Calculated properties

Crystal & Space group & Theory & Atomic volume [A^3/atom] \\
\hline
Ba4TiIr2O12 & P6_3mc & DFT-r2SCAN & 14 \\
ordered In0.5Ga1.5Se3 & P3_1 & r2SCAN+rVV10 & 26 \\